DFT results

Crystal  Symmetry  Case  Functional  Remark  Result
Si (elemental silicon)  -  tin–nitrogen defect pair (Sn_Si–N_i), net magnetization 1 μB (q = 0), 0 μB (q = -1), metastable geometry for q = 0  DD-r²SCAN  such values missed their lab check  emission width at 0 K (hole capture at charge -1) 0.14 eV
GaN (gallium mononitride)  -  arsenic–vacancy defect pair (As_N–v_N), total magnetic moment 1 μB for q = 0 and 0 μB for q = -1  DD-r²SCAN  such values missed their lab check  emission width at 0 K (hole capture at charge -1) 0.39 eV
monoclinic HfO2  P21/c  N on O's site next to Ta on Hf's site, on the O site with 3 Hf neighbours at a mean 2.08 Å, net spin 1 μB at charge +3 and 0 μB at charge +2, in a metastable form at charge +3  HSE06  one charge is never the lowest (negative U); the pair isn't bound at some charges; such values missed their lab check  emission width at 0 K (electron capture at charge +3) 0.57 eV
4H-carborundum  P6_3mc, hexagonal  phosphorus–vacancy defect pair (P_Si–v_C), Si_h–C_k site pair, total magnetization 1 μ_B (q = 0) and 0 μ_B (q = -1)  HISS  such values missed their lab check  emission width at 0 K (hole capture at charge -1) 0.37 eV
alpha-quartz SiO2  P3221  S on O's site next to Zr on Si's site, net spin 0 μB at charge 0 and 1 μB at charge -1  HISS  such values missed their lab check  emission width at 0 K (hole capture at charge -1) 0.58 eV
AlN (aluminium nitride)  -  carbon–vacancy defect pair (C_N–v_Al), total magnetic moment 0 μB for q = +2 and 1 μB for q = +1  HISS  it has rearranged away from the named sites; the same atoms are lower as another defect; one charge is never the lowest (negative U); an unsure charge correction; such values missed their lab check  emission width at 0 K (electron capture at charge +2) 0.63 eV; emission width at 0 K (hole capture at charge +1) 0.67 eV
alpha-aluminum(III) oxide  -  fluorine–vacancy defect pair (F_O–v_O), net magnetization 0 μB (q = +3), 1 μB (q = +2), metastable geometry for q = +2  HISS  the pair isn't bound at some charges; such values missed their lab check  emission width at 0 K (electron capture at charge +3) 0.78 eV; emission width at 0 K (hole capture at charge +2) 0.81 eV
m-zirconium(IV) oxide  -  lead dopant on a zirconium site, total magnetic moment 1 μB for q = -1 and 0 μB for q = -2  HISS  one charge is never the lowest (negative U); such values missed their lab check  emission width at 0 K (electron capture at charge -1) 0.61 eV
cubic yttrium sesquioxide  -  tin dopant on an yttrium site, Y site, CN = 6 (O), d_avg = 2.28 Å, M = 0 μB (q = -1), 1 μB (q = -2)  HISS  one charge is never the lowest (negative U); the host also self-traps holes; such values missed their lab check  emission width at 0 K (hole capture at charge -2) 0.46 eV
monoclinic gallium sesquioxide  -  interstitial oxygen, net magnetization 0 μB (q = 0), 1 μB (q = -1), metastable geometry for q = 0  HSE06  one charge is never the lowest (negative U); one vibration describes it poorly; the host also self-traps holes; such values missed their lab check  emission width at 0 K (hole capture at charge -1) 0.47 eV